* reaction Ru(Me-amd)2(CO)2* → Ru(CH3NC(CH3)NCH2)(Me-amd)(CO)2* + H* on Al/Ru-terminated RuAl(110), Me-amd: N,N'-dimethylacetamidinate: rev-vdW-DF2 d(C–H) at the transition state for the bond being cleaved 1.46 Å, TS imaginary mode frequency with a frozen slab (absolute value) 852 cm⁻¹, net adsorbate charge at the transition state from Bader analysis -1.89 e, zero-point energy correction to the forward activation energy -0.15 eV
* reaction Ru(CH2CHCHCH2)(PhEt)* → Ru(CH2CHCHCH)(PhEt)* + H* on Ru(10-15) precovered with 5.9 NH per nm², 1.69 nm² cell, PhEt: ethylbenzene: rev-vdW-DF2 (remark: the layer rearranges into a higher form than its reference, and a lower one may exist; the search may have missed a lower arrangement of the layer) d(C–H) at the transition state for the bond being cleaved 1.22 Å, TS imaginary mode frequency with a frozen slab (absolute value) 444 cm⁻¹, net adsorbate charge at the transition state from Bader analysis -0.65 e, zero-point energy correction to the forward activation energy -0.13 eV
* HCHO* → HCO* + H* on acac-precovered Ir(111) (3.1 acac/nm²), 1.61 nm² cell, acac: acetylacetonate: rev-vdW-DF2 (remark: the layer has a lower arrangement that the search missed; the layer rearranges into a higher form than its reference, and a lower one may exist; the search may have missed a lower arrangement of the layer; the saddle is mainly another motion than the bond's breaking) d(C–H) at the transition state for the bond being cleaved 1.17 Å, TS imaginary mode frequency with a frozen slab (absolute value) 102 cm⁻¹, net adsorbate charge at the transition state from Bader analysis -0.53 e, zero-point energy correction to the forward activation energy -0.07 eV
* reaction cyclo[C(CH3)CH2CH2CHCH]* → MeCpH* + H* on Si-terminated HfSi(210) (axes b < c < a), MeCpH: 1-methylcyclopentadiene: rev-vdW-DF2 d(C–H) at the transition state for the bond being cleaved 1.63 Å, TS imaginary mode frequency with a frozen slab (absolute value) 677 cm⁻¹, net adsorbate charge at the transition state from Bader analysis -0.59 e, zero-point energy correction to the forward activation energy -0.16 eV
* reaction CoCp(CO)2* → Co(cyclo[CCHCHCHCH])(CO)2* + H* on Si-terminated CoSi2(111) precovered with 8.1 H per nm², supercell area of 1.49 nm²: rev-vdW-DF2 (remark: the layer has a lower arrangement that the search missed; the layer rearranges into a lower form than its reference) d(C–H) at the transition state for the bond being cleaved 1.61 Å, TS imaginary mode frequency with a frozen slab (absolute value) 1142 cm⁻¹, net adsorbate charge at the transition state from Bader analysis -2.34 e, zero-point energy correction to the forward activation energy -0.17 eV
* decomposition of surface-bound CH₃CCH to surface-bound CH₃CC and hydrogen adatom on W(110): rev-vdW-DF2 d(C–H) at the transition state for the bond being cleaved 1.67 Å, TS imaginary mode frequency with a frozen slab (absolute value) 1047 cm⁻¹, net adsorbate charge at the transition state from Bader analysis -1.37 e, zero-point energy correction to the forward activation energy -0.16 eV
* reaction Rh(MeCp)(chd)* + O* → Rh(cyclo[CH2CHCHCHCHCH])(MeCp)* + OH* on Rh(211) precovered with 7.9 O per nm², 1.78 nm² cell, chd: 1,3-cyclohexadiene: rev-vdW-DF2 (remark: the layer rearranges into a higher form than its reference, and a lower one may exist) d(C–H) at the transition state for the bond being cleaved 1.29 Å, forming H-O bond distance at the TS 1.33 Å, TS imaginary mode frequency with a frozen slab (absolute value) 1179 cm⁻¹, net adsorbate charge at the transition state from Bader analysis -0.27 e, zero-point energy correction to the forward activation energy -0.11 eV
* the reaction CH3CH2OH* → CH3CHOH* + H* on Mo(110) precovered with 2.3 acac per nm², 1.75 nm² cell, acac: acetylacetonate: rev-vdW-DF2 (remark: the layer has a lower arrangement that the search missed) d(C–H) at the transition state for the bond being cleaved 1.56 Å, TS imaginary mode frequency with a frozen slab (absolute value) 1018 cm⁻¹, net adsorbate charge at the transition state from Bader analysis -0.37 e, zero-point energy correction to the forward activation energy -0.19 eV
* reaction Sc(Cp)* → Sc(cyclo[CCHCHCHCH])* + H* on Al/Sc-terminated Al3Sc(111) precovered with 6.9 Sc per nm², supercell area of 1.16 nm²: rev-vdW-DF2 d(C–H) at the transition state for the bond being cleaved 1.49 Å, TS imaginary mode frequency with a frozen slab (absolute value) 1036 cm⁻¹, net adsorbate charge at the transition state from Bader analysis -1.55 e, zero-point energy correction to the forward activation energy -0.30 eV
* elementary step CHCHCH* → CHCHC* + H* on the Al/Cu-terminated θ-CuAl₂(101) surface: rev-vdW-DF2 (remark: the surface itself rearranges) d(C–H) at the transition state for the bond being cleaved 1.61 Å, TS imaginary mode frequency with a frozen slab (absolute value) 1112 cm⁻¹, net adsorbate charge at the transition state from Bader analysis -2.68 e, zero-point energy correction to the forward activation energy -0.20 eV
* surface reaction cyclo[C(CHCH)CHCHCHCH]* → cyclo[C(CHC)CHCHCHCH]* + H* over the Al-terminated (101̄1) plane of Ni₂Al₃: rev-vdW-DF2 d(C–H) at the transition state for the bond being cleaved 1.72 Å, TS imaginary mode frequency with a frozen slab (absolute value) 826 cm⁻¹, net adsorbate charge at the transition state from Bader analysis -3.13 e, zero-point energy correction to the forward activation energy -0.13 eV
* the reaction Ni(tmeda)Cl2* → Ni(CH3N(CH2)CH2CH2N(CH3)CH3)Cl2* + H* on Al/Ni-terminated NiAl(110) precovered with 7.3 CH3 per nm², 1.64 nm² cell, tmeda: tetramethylethylenediamine: rev-vdW-DF2 (remark: further bonds break past the saddle) d(C–H) at the transition state for the bond being cleaved 1.63 Å, TS imaginary mode frequency with a frozen slab (absolute value) 692 cm⁻¹, net adsorbate charge at the transition state from Bader analysis -0.77 e, zero-point energy correction to the forward activation energy -0.16 eV
* reaction CH₂CHCH* → CHCHCH* + H* on Ni-terminated δ-Ni₂Si(100) (axes b < a < c) precovered with 15.3 Si per nm², supercell area of 1.05 nm²: rev-vdW-DF2 d(C–H) at the transition state for the bond being cleaved 1.79 Å, TS imaginary mode frequency with a frozen slab (absolute value) 670 cm⁻¹, net adsorbate charge at the transition state from Bader analysis -1.86 e, zero-point energy correction to the forward activation energy -0.19 eV
* elementary step *CH₂ → *CH + *H over Sc/Si-terminated ScSi(010) (lattice parameters ordered c < a < b): rev-vdW-DF2 d(C–H) at the transition state for the bond being cleaved 1.65 Å, TS imaginary mode frequency with a frozen slab (absolute value) 1075 cm⁻¹, net adsorbate charge at the transition state from Bader analysis -1.85 e, zero-point energy correction to the forward activation energy -0.14 eV
* decomposition of chemisorbed or physisorbed HCHO to surface-bound HCO and H on Si/Ti-terminated Ti₅Si₃(0001): rev-vdW-DF2 (remark: the program warned about an electronic state) d(C–H) at the transition state for the bond being cleaved 1.75 Å, TS imaginary mode frequency with a frozen slab (absolute value) 747 cm⁻¹, net adsorbate charge at the transition state from Bader analysis -1.66 e, zero-point energy correction to the forward activation energy -0.16 eV
* Ni(CH₂CHCH₂)₂* → Ni(CH₂CHCH₂)(CH₂CHCH)* + H* step on Si-terminated NiSi₂(111) at a N(CH₃)₂ precoverage of 2.6 nm⁻², supercell area of 1.15 nm²: rev-vdW-DF2 d(C–H) at the transition state for the bond being cleaved 1.59 Å, TS imaginary mode frequency with a frozen slab (absolute value) 809 cm⁻¹, net adsorbate charge at the transition state from Bader analysis -1.84 e, zero-point energy correction to the forward activation energy -0.20 eV
* reaction Ti(CH3CH(CH3)O)4* → Ti(CH3CH(CH3)O)3(CH3C(CH3)O)* + H* on Si-terminated C54-TiSi2(111) precovered with 3.3 N(CH3)2 per nm², supercell area of 1.82 nm²: rev-vdW-DF2 d(C–H) at the transition state for the bond being cleaved 3.32 Å, TS imaginary mode frequency with a frozen slab (absolute value) 407 cm⁻¹, net adsorbate charge at the transition state from Bader analysis -0.57 e, zero-point energy correction to the forward activation energy -0.23 eV
* reaction Mo((CH3)3CN)2(N(CH3)2)2* → Mo(CH3C(CH2)(CH3)N)((CH3)3CN)(N(CH3)2)2* + H* on Si-terminated Mo5Si3(110): rev-vdW-DF2 (remark: the barrier may be too low, as DFT didn't follow the whole path) d(C–H) at the transition state for the bond being cleaved 1.58 Å, TS imaginary mode frequency with a frozen slab (absolute value) 732 cm⁻¹, net adsorbate charge at the transition state from Bader analysis -0.90 e, zero-point energy correction to the forward activation energy -0.17 eV